{"compound": "non-crystalline In–Ga–Zn oxide with [In]:[Ga]:[Zn] = 1:1:2", "system": "In atom (neighbours O at 2.11, 2.16 and 2.18 Å; H at 2.05 Å; nearest metal Zn at 2.78 Å; 1.63 Å from the defect) with the most spin in its sphere at an O vacancy holding one H (charge 0; as H on metal; the missing O was bonded to 1 In, 1 Ga and 2 Zn; nearest metals In at 1.6 Å, Zn at 2.3 Å, Zn at 2.4 Å, Ga at 2.4 Å and Ga at 3.5 Å)", "method": "LAK on r²SCAN geometries", "remark": "a learned potential made the glass; this form is never the stable one in HSE06", "atomic s spin population ρs in the PAW sphere [electrons]": 0.125, "p component of the local spin magnetization in the PAW sphere [electrons]": 0.066, "l = 2 spin population in the atom's PAW augmentation sphere [electrons]": 0.003}
{"compound": "Al3Sc", "space_group": "Pm-3m", "system": "randomly placed Ti atoms on Sc sites, 5.8 per 100 lattice sites, or 23% of the Sc sites", "method": "DFT (PBEsol)", "DOS at EF [states/(eV atom)]": 0.34}
{"compound": "non-crystalline In–Ga–Zn oxide with [In]:[Ga]:[Zn] = 5:1:6", "system": "O atom (bonded to 1 In and 3 Zn; 3.55 Å from the defect) at an O vacancy (charge +2; the missing O was bonded to 3 In; nearest metals In at 2.1 Å, In at 2.3 Å, In at 2.4 Å, In at 3.0 Å and In at 3.2 Å)", "method": "r2SCAN meta-GGA", "remark": "not checked against measurements; a learned potential made the glass; without the cell's charged background, about 0.2 eV higher per unit of positive charge; with the core hole its sign may differ", "initial-state ΔBE(O 1s) vs. the O mean in the defect-free film [eV]": 0.50, "change in the atom's initial-state O 1s binding energy on introducing the defect [eV]": 0.31}
{"compound": "non-crystalline In–Ga–Zn oxide with [In]:[Ga]:[Zn] = 10:1:1", "system": "H on metal at an O vacancy holding one H (charge +1)", "method": "LAK on r²SCAN geometries", "remark": "such values missed their lab check, which had only other elements; a learned potential made the glass; some sites aren't minima in HSE06", "mean magnitude of the ²H quadrupolar coupling constant C_Q over 21 sites [MHz]": 0.054, "minimum magnitude of the ²H quadrupolar coupling constant C_Q over 21 sites [MHz]": 0.025, "largest ²H NMR quadrupolar coupling magnitude C_Q in a set of 21 sites [MHz]": 0.069, "1σ width of the distribution of ²H quadrupolar coupling (C_Q) magnitudes over 21 sites [MHz]": 0.013, "mean absolute value of C_Q(H-2) over the 13 sites bonded to 2 In [MHz]": 0.053, "average of abs(C_Q) for hydrogen-2 over the 4 sites where it is bound to 1 In and 1 Ga [MHz]": 0.065}
{"compound": "m-phase ZrO2(010) film between TiN(001) contacts with 5.5 added oxygen atoms per square nanometer", "system": "N atom (bonded to 4 Ti at 1.94 to 2.29 Å and 1 La at 2.40 Å; bonded to the added La; 0.3 Å into the electrode from the electrode's outer plane) at La on Ti's site (0.6 Å outside the electrode's outer plane) in a stack", "method": "LAK ΔSCF on r²SCAN geometries", "remark": "atoms' shifts narrowly missed their lab check; one small model of the interface", "N 1s chemical shift relative to the same atom in the absence of the defect [eV]": -0.46}
{"compound": "substoichiometric polar Pca2_1 Hf0.5Zr0.5O2 with uncompensated oxygen vacancies occupying 1.56% of the O sublattice", "system": "(111) film, +2% biaxial strain, Hf16Zr16O63 SQS cell, homogeneous polarization switching with polar and spacer layers interchanged", "method": "HSE06 on r²SCAN+rVV10 geometries", "remark": "another path to the same state is lower", "calculated energy gap (at the transition state) [eV]": 2.3}
{"compound": "cubic elemental silver", "space_group": "Fm-3m", "system": "substitutional hafnium impurity", "method": "optB86b-vdW on r²SCAN geometries", "remark": "not checked against measurements", "dissolution energy of Hf, referenced to bulk Hf [eV]": 0.21}
{"compound": "amorphous ternary oxide containing gallium and zinc in a mole ratio of 1 to 2", "system": "Zn atom (bonded to 4 O; 2.46 Å from the defect) at interstitial H (charge +1; as a hydroxyl; nearest metals Zn at 2.5 Å, Zn at 2.5 Å, Zn at 2.5 Å, Zn at 2.8 Å and Zn at 2.8 Å)", "method": "LAK on r²SCAN geometries", "remark": "such values missed their lab check; a learned potential made the glass; the sign means little, as η is near 1", "C_Q(⁶⁷Zn) [MHz]": -19.3}